Computed values

| Compound | Space group | System | Theory | Remark | E_f [eV] |
|---|---|---|---|---|---|
| In₅GaSe₄S₂ | #156 | neutral vacancy on the In sublattice (V_{In}) (site 3 of 5), pure-element reservoirs, 36-atom supercell | PET-OMAD-S+D3(BJ) (machine-learned potential) | - | 2.18 |
| Pd9AuSn2 | P4/mmm | neutral Sn vacancy, 24-atom cell, from the pure elements | SevenNet-l3i5 (machine-learned potential) | - | 3.04 |
| MgY2ScC | P4/mmm | neutral Y vacancy, 30-atom cell, from the pure elements | TM | doubtful: it includes the strain energy of another functional's geometry | 3.87 |
| Ti₂MoCu | #225 | neutral vacancy on the Cu sublattice (V_{Cu}), pure-element reservoirs, 32-atom supercell | r²SCAN | - | 2.15 |
| NbSn₂S₆ | #148 | neutral Sn-on-Nb antisite (Sn_{Nb}), pure-element reservoirs, 36-atom supercell | rVV10 | - | 1.88 |
| Zr4ZnC2Bi | P-6m2 | neutral Zr-on-Bi antisite, 32-atom cell, from the pure elements | HSE06 | doubtful: it includes the strain energy of another functional's geometry | 1.38 |
| TaCo2Ni | P4/mmm | neutral Co-on-Ni antisite, 32-atom cell, from the pure elements | PBEsol | - | 0.17 |
| Ni7Al | Fm-3m | neutral Ni vacancy (next to 12 Ni), 32-atom cell, Al-rich | PBEsol | - | 1.78 |
| TaW₆Al | #123 | neutral W-on-Ta antisite (W_{Ta}), pure-element reservoirs, 32-atom supercell | PBEsol | - | 0.11 |
| ordered AlP₀.₇₅As₀.₂₅ | #25 | neutral vacancy on the Al sublattice (V_{Al}) (next to 4 P), pure-element reservoirs, 32-atom supercell | rVV10 | doubtful: it includes the strain energy of another functional's geometry | 4.97 |
| ordered PbSe₀.₃₇₅Te₀.₆₂₅ | #25 | neutral vacancy on the Pb sublattice (V_{Pb}) (site 1 of 6), pure-element reservoirs, 32-atom supercell | HSE06 | doubtful: it includes the strain energy of another functional's geometry | 2.32 |
| MgV₂O₂F₆ | #5 | neutral F self-interstitial (Fᵢ), pure-element reservoirs, 33-atom supercell | LDA | doubtful: it includes the strain energy of another functional's geometry | -3.72 |
| ZrNbCu2Si4 | P4mm | neutral Cu vacancy, 32-atom cell, from the pure elements | r²SCAN | - | 1.21 |
| Sc₃Si | #62 | neutral vacancy on the Sc sublattice (V_{Sc}) (3-fold site), Sc-rich environment, 32 atoms per supercell | PET-OMAD-S (machine-learned potential) | - | 2.14 |
| RhNiAl₂ | #123 | neutral Al-on-Ni antisite (Al_{Ni}) (next to 8 Al, 1 Ni and 5 Rh), pure-element reservoirs, 24-atom supercell | r2SCAN+rVV10 | - | 1.50 |
| In₂Ga₅AlP₈ | #156 | neutral In-on-Ga antisite (In_{Ga}) (site 3 of 5), pure-element reservoirs, 48-atom supercell | r2SCAN+D3(BJ)-ATM | - | 0.32 |
| HfZr₂MoC₄ | #160 | neutral Zr-on-Hf antisite (Zr_{Hf}), pure-element reservoirs, 32-atom supercell | PBEsol | doubtful: the cells may differ in a second way, such as a distortion that only some of them made, so their differences needn't come from the stated change | 0.09 |
| In₄Al₂P₃As₃ | #25 | neutral vacancy on the As sublattice (V_{As}) (site 1 of 3), pure-element reservoirs, 24-atom supercell | r2SCAN+D3(BJ) | - | 3.56 |
| Ag₃Al | #15 | neutral Al-on-Ag antisite (Al_{Ag}) (next to 9 Ag and 3 Al), Ag-rich environment, 32 atoms per supercell | LDA | doubtful: it includes the strain energy of another functional's geometry | 0.22 |
| ScTi₃ | #59 | neutral Sc-on-Ti antisite (Sc_{Ti}) (site 1 of 2), Ti-rich environment, 32 atoms per supercell | PBEsol | - | 0.02 |
| TiCoAl5 | P4/mmm | neutral Ti vacancy, 28-atom cell, from the pure elements | r²SCAN | - | 1.68 |
| In₂Ga₂PAs₃ | #6 | neutral As-on-In antisite (As_{In}) (site 2 of 4), pure-element reservoirs, 32-atom supercell | PBEsol | - | 1.51 |
| MgPd₂Au₅ | #55 | neutral vacancy on the Pd sublattice (V_{Pd}), pure-element reservoirs, 32-atom supercell | r2SCAN+D3(BJ) | - | 1.37 |
| TaPt₂S₂Se₄ | #8 | neutral vacancy on the S sublattice (V_{S}) (next to 2 Pt and 1 Ta), pure-element reservoirs, 27-atom supercell | HSE06+D3(BJ) | doubtful: it includes the strain energy of another functional's geometry | 2.19 |